compound & symmetry & case & method & remark & result \\
\hline
Cd4Mg2S5Se & Cm, No. 8 & substitutional Mn on the Cd site (site 2 of 4), 1/12 substitution & BEEF-vdW & - & calculated widest gap near the Fermi level 1.530 eV; calculated gap between filled and empty levels 1.530 eV \\
hafnium zirconium niobium nitride (Hf2ZrNbN4) & P-6m2, No. 187 & substitutional W on the Zr site, 1/4 substitution & HSE06 & - & density of states within about 0.4 eV of the Fermi level 0.286 states/eV per atom \\
strontium calcium magnesium oxide (SrCa4MgO6) & C2/m, No. 12 & - & r2SCAN & doubtful & electron effective mass 0.61 m_e \\
Nb-Pt-Au compound Nb2Pt9Au & P4/mmm, No. 123 & neutral Pt vacancy (site 1 of 4), 24-atom cell, μi = μi(pure element) & TM & doubtful: it includes the strain energy of another functional's geometry & formation energy 1.68 eV \\
Al5AsP3Sb & Cm & - & HSE06 & doubtful: it includes the strain energy of another functional's geometry & energy of mixing from Al5As4Sb and Al5P4Sb in the Imm2 structure 2.468 meV/atom \\
Bi2Te3-type indium(III) telluride & - & - & rev-vdW-DF2 & - & density of states within about 0.4 eV of the Fermi level 0.378 states/eV per atom \\
scandium manganese sulfide (Sc3MnS4) & Pm-3m, No. 221 & - & r2SCAN & - & magnetic moment 0.53 μB/atom \\
PtNi2B & Cmcm & - & PBEsol & - & formation energy -0.28 eV/atom \\
Y2NO & R-3m, No. 166 & substitutional Cl on the N site, 1/7 substitution & PBEsol & - & density of states within about 0.4 eV of the Fermi level 0.256 states/eV per atom \\
Cu2GeSeS2 & Cc, No. 9 & - & HSE06 & - & hole mass (harmonic mean over directions) 0.332 m_e; energy of mixing from Cu2GeSe3 and Cu2GeS3 in the Cc structure 12.17 meV/atom \\
Mn3Zr3Ge2Si & - & thin (10-10)-oriented layer, slab thickness of about 11 Å, surface indexed in the ordered cell & HSE06 & - & calculated band gap 0.00 eV \\
hafnium tantalum niobium carbide (Hf3Ta2NbC6) & P-1, No. 2 & substitutional B on the C site (next to 3 Hf, 2 Nb and 1 Ta), 1/12 substitution & r2SCAN & - & density of states within about 0.4 eV of the Fermi level 0.256 states/eV per atom \\
AuAgCs2Cl2F4 & Fmmm, No. 69 & - & HSE06 & doubtful: two programs disagree under PBEsol & calculated band gap 1.55 eV \\
SnTa4C2P (11-20) & P-6m2, No. 187 & 4.9 Å thick film & r2SCAN & - & surface energy 2.30 J/m2 \\
potassium lithium fluoride (KLi2F3) & I4/mmm, No. 139 & - & r2SCAN & - & volume 11.4 Å³/atom \\
CrZrTaC3 & Imm2 & - & LDA & - & density of states within about 0.4 eV of the Fermi level 0.497 states/eV per atom; spin polarisation near the Fermi level 35.78 %; largest spin moment on one atom 1.648 μB \\
Sn2Al2GaRhSc3 (010) & Amm2, No. 38 & 17.9 Å thick film & rev-vdW-DF2 & - & work function 3.85 eV \\
Y2IrNi3 & R-3m & Co substituting for Ir, 1 in 4 & r2SCAN & - & density of states within about 0.4 eV of the Fermi level 0.788 states/eV per atom; spin polarisation near the Fermi level -16.89 %; net spin moment of the cell 2.465 μB; largest spin moment on one atom 1.413 μB \\
ZrAsS (100) & Immm, No. 71 & 7.2 Å thick film & r²SCAN+SOC & doubtful: it includes the strain energy of another functional's geometry & surface energy 1.30 J/m2 \\
AgBS2 & C2/c, No. 15 & - & PBEsol & - & electron effective mass 0.70 m_e \\
W3MoCr2 & P4/mmm & (101) surface, 8.7 Å film & HSE06 & - & calculated band gap 0.00 eV \\
AuCu2GaS4 & I-42m & - & r²SCAN+SOC & - & density of states within about 0.4 eV of the Fermi level 0.578 states/eV per atom \\
YSc6InN8 & R3m & neutral N vacancy (site 1 of 8), 48-atom cell & r2SCAN & - & calculated widest gap near the Fermi level 0.566 eV; calculated gap between filled and empty levels 0.000 eV \\
MgHfTi2C & P4/mmm & neutral Hf vacancy, 30-atom cell & SCAN & - & density of states within about 0.4 eV of the Fermi level 0.683 states/eV per atom \\
D022 niobium trialuminide (100) & - & 9.6 Å thick film & HSE06 & doubtful: it includes the strain energy of another functional's geometry & surface energy 2.22 J/m2 \\
Sc-Au-Zn-Al compound ScAuZnAl & - & thin (110)-oriented layer, approx. thickness 9 Å, Hg instead of the outermost Zn & HSE06 & - & calculated band gap 0.00 eV \\
PbCs2F2Cl2 (100) & I4/mmm, No. 139 & 4.9 Å thick film & r2SCAN & - & surface energy 0.16 J/m2 \\
gold cobalt oxide (AuCoO2) & R-3m, No. 166 & - & PBEsol & - & volume 10.8 Å³/atom \\
La-Y-Ga compound LaY3Ga4 & P4/mmm, No. 123 & - & PBEsol & - & density of states within about 0.4 eV of the Fermi level 0.511 states/eV per atom \\
cobalt niobium germanide (CoNbGe2) & P4/nmm, No. 129 & (100) surface plane, 3.7 Å thick film & PBEsol & - & calculated band gap 0.00 eV \\
tantalum titanium carbide (TaTi4C5) & I4/m, No. 87 & neutral C vacancy (next to 2 Ta and 4 Ti), 30-site supercell & HISS & - & density of states within about 0.4 eV of the Fermi level 0.148 states/eV per atom \\
gallium(I) tetrachloroaluminate (GaAlCl4) & P21/c, No. 14 & substitutional S on the Cl site (site 2 of 4), 1/16 substitution & rVV10 & - & substitution energy 2.32 eV \\